Simulation summary

Formula, Symmetry, System, Method, Remark, Result
RaSrSTe, "Cm, no. 8", -, r2SCAN, -, hole mass (harmonic mean over directions) 0.520 m_e; energy relative to the R3m order 19.59 meV/atom
ordered Cs0.5Rb0.5AgS0.5Se0.5, "Amm2, no. 38", -, BLYP+D3, doubtful, hole mass (harmonic mean over directions) 1.421 m_e
wurtzite MgSe, -, -, TASK, -, hole mass (harmonic mean over directions) 0.723 m_e
Mg6Se5S, "P-62m, no. 189", -, PBEsol, -, hole mass (harmonic mean over directions) 0.431 m_e
K2CdSnI6, "R3, no. 146", -, PBEsol, -, hole mass (harmonic mean over directions) 0.649 m_e
CsHgN3O6, R3, -4.5% biaxial strain in the (0001) plane, PBEsol, doubtful, hole mass (harmonic mean over directions) 1.229 m_e
Cs2HfClBr5, "I4mm, no. 107", on the lattice of Cs2TiClBr5, PBEsol, doubtful, hole mass (harmonic mean over directions) 1.076 m_e
H4Hg2N2BrCl, "Pmm2, no. 25", +2.4% biaxial strain in the (001) plane, LAK, -, hole mass (harmonic mean over directions) 0.931 m_e
Li5HF4, "R-3m, no. 166", +4.5% biaxial strain in the (0001) plane, mBJ, -, hole mass (harmonic mean over directions) 3.284 m_e
Rb2SiH6, "Fm-3m, no. 225", -, TASK, -, hole mass (harmonic mean over directions) 1.942 m_e
In2Al4As3P3, "P3m1, no. 156", "+1.5% biaxial strain in the (0001) plane, other dimensions held", PBEsol, -, "hole mass (harmonic mean over directions) 0.230 m_e; energy relative to the unstrained cell 5.494 meV/atom; mean in-plane stress, positive in tension 2.471 GPa"
Sc3SbSe2Te4, Pm, -, rev-vdW-DF2, -, hole mass (harmonic mean over directions) 0.684 m_e; median energy of the optical transitions 2.673 eV